Computed values

Crystal & Theory & Remark & Result \\
\hline
vacancy on the S site of free-standing puckered single-layer GeS & r²SCAN+rVV10 & not checked against measurements & formation energy in the 0 charge state from α-S 2.04 eV; E$_{f}$ (q = 0, Ge-rich) 1.72 eV; E$_{f}$ (q = 0, S-rich) 2.04 eV \\
In-site Se in free-standing InSe single layer & r²SCAN+rVV10 & not checked against measurements & neutral-defect formation energy with μ_Se and μ_In from solid Se and solid In 2.79 eV; E$_{f}$ (q = 0, In-rich) 3.99 eV; E$_{f}$ (q = 0, Se-rich) 1.59 eV \\
Ta on W's site beside O on Se's site in free-standing monolayer 2H-WSe2 & rev-vdW-DF2 & not checked against measurements & formation energy when neutral (from bcc Ta, O2 gas, bcc W and solid Se) -2.67 eV \\
vanadium on Mo's site beside O on S's site in free-standing monolayer 2H-MoS2 & rev-vdW-DF2 & not checked against measurements & formation energy when neutral (from bcc V, O2 gas, bcc Mo and α-S) -1.25 eV \\
free-standing 2H-WS$_{2}$ monolayer with an adsorbed Se atom & rev-vdW-DF2 & not checked against measurements & formation energy for q = 0 with μ_Se = E(bulk Se) 1.34 eV \\
Re on Hf's site in free-standing monolayer 1T-HfS2 & r²SCAN+rVV10 & not checked against measurements & formation energy when neutral (from hcp Re and hcp Hf) 4.88 eV \\
Mo-site Si in free-standing 2H-MoTe$_{2}$ single layer & r²SCAN+rVV10 & a lower bound, as the guest's own compounds aren't counted; not checked against measurements & neutral-state formation energy, Mo-rich, relative to Si in the cubic diamond structure (Fd-3m) 2.92 eV; neutral-state formation energy, Te-rich, relative to Si in the cubic diamond structure (Fd-3m) 2.26 eV \\
Ir on Pt's site beside a vacancy of S in free-standing monolayer 1T-PtS2 & HSE & a hybrid suits the metal reservoir poorly; a lower bound, as the guest's own compounds aren't counted; not checked against measurements & ΔE$_{f}$, neutral charge state, Pt-rich, Ir supplied by fcc Ir 1.61 eV; ΔE$_{f}$, neutral charge state, S-rich, Ir supplied by fcc Ir 0.89 eV \\
Mo adatom on free-standing monolayer h-BN & rev-vdW-DF2 & not checked against measurements & ΔH$_{f}$(q = 0) vs bcc Mo 6.50 eV \\
Pt-substitutional Re in freestanding ML 1T-PtSe$_{2}$ & HSE & a hybrid suits the metal reservoir poorly; not checked against measurements & formation energy when neutral (from hcp Re and fcc Pt) 1.34 eV \\
Zr-substitutional Mn in freestanding ML 1T-ZrSe$_{2}$ & r²SCAN+rVV10 & a lower bound, as the guest's own compounds aren't counted; not checked against measurements & E$_{f}$(q = 0), Zr-rich, μ_Mn = μ(α-Mn) 3.11 eV; E$_{f}$(q = 0), Se-rich, μ_Mn = μ(α-Mn) -1.38 eV \\
Se-site P in free-standing 2H-MoSe$_{2}$ single layer & r²SCAN+rVV10 & a lower bound, as the guest's own compounds aren't counted; not checked against measurements & E$_{f}$ (q = 0), Mo-rich, μ_P from black P 0.49 eV; E$_{f}$ (q = 0), Se-rich, μ_P from black P 1.52 eV \\